| formula | symmetry | case | method | remark | net magnetic moment μ [μB per atom] |
|---|---|---|---|---|---|
| Ba<sub>7</sub>Sr<sub>4</sub>Ca | - | (10-10) surface slab, ≈12-Å-thick layer with the outermost Ba substituted by Eu, indices in the ordered crystal's lattice basis | r²SCAN | - | 1.45 |
| Co<sub>4</sub>NiCu | P3m1 | - | GGA-PBEsol | - | 1.18 |
| (0 0 1)-oriented FeNi<sub>2</sub> surface | Cmcm | 5.2-Å-thick slab | GGA-PBEsol | - | 1.43 |
| CrPd<sub>4</sub> | I4/m | - | r²SCAN+rVV10 | not the ground state | 0.70 |
| (0 0 1)-oriented ThCrS<sub>3</sub> surface | Pnma | 11.7-Å-thick slab | HSE | not the ground state | 0.80 |
| (0 0 1)-oriented EuPtGe surface | P2<sub>1</sub>3 | 12.9-Å-thick slab | r²SCAN | - | 2.34 |
| (11-20)-oriented NiCu<sub>3</sub> surface | P-6m2 | 3.7-Å-thick slab | GGA-PBEsol | - | 0.14 |
| (0001)-oriented MgCoO<sub>3</sub> surface | R-3 | 18.0-Å-thick slab | optPBE-vdW | - | 0.20 |
| Ti3CoPd2 | P4/mmm | (101) surface, 10.8 Å film | GGA-PBEsol | - | 0.00 |
| ScFe4Si2 | P42/mnm | (001) surface, 5.6 Å film | HSE | - | 1.59 |
| CoAu2AgIn | P3m1 | (11-20) surface, 8.7 Å film | r²SCAN+rVV10 | - | 0.40 |
| NbV<sub>3</sub>O<sub>8</sub> | Pm | - | HSE | - | 0.33 |